Calculated properties

Ti3WIrCu5 [Amm2] by BLYP => atomic volume 14.7 Å^3/atom